Computed values

Compound; Symmetry; System; Method; Remark; Result
Li2BaSiTe4; I-42m; -; PET-MAD-S 1.6 (machine-learned potential); -; lowest q = 0 optical phonon frequency ν_opt (minus sign if imaginary) 47.06 cm⁻¹
Sc2Cu2In; P4/mbm; (100) surface, 3.6 Å film; hybrid DFT (HSE06); -; WF 3.37 eV
Ti3Ni2Si4; C2/m; (001) surface, 13.6 Å film; hybrid DFT (HSE06); -; theoretical bandgap 0.00 eV
SnTiBa2O6; Fm-3m; neutral interstitial Ti, supercell of 40 atoms; HISS; doubtful: a hybrid seldom loses a moment, so this one has probably kept a false state from its start; "theoretical maximum bandgap in the neighbourhood of the Fermi energy 2.301 eV; theoretical E_LUMO − E_HOMO 2.301 eV; cell spin magnetic moment 0.000 Bohr magnetons; largest local magnetic moment (spin contribution) 0.703 Bohr magnetons"
SnTa4C2P; P-6m2; (11-20) facet, 8.1 Å thin film; hybrid DFT (HSE06); -; DOS near EF (about ±0.2 eV) 0.367 states/eV per atom
W7Ta; R-3m; -; DFT (r2SCAN); -; DOS near EF (about ±0.4 eV) 0.346 states/eV per atom
Ga2Si2O7; P21/c; -; DFT-PBEsol; -; "shear modulus (VRH average) 64.34 GPa; VRH Young's modulus 163.9 GPa; Voigt-Reuss-Hill Poisson ratio ν_VRH 0.274; longitudinal acoustic velocity (polycrystalline average) 6.994 km s⁻¹; S-wave velocity of the polycrystalline material 3.905 km s⁻¹"
Zn2La3Sr; P4/mmm; (101) facet, 7.2 Å thin film; hybrid DFT (HSE06); -; theoretical bandgap 0.00 eV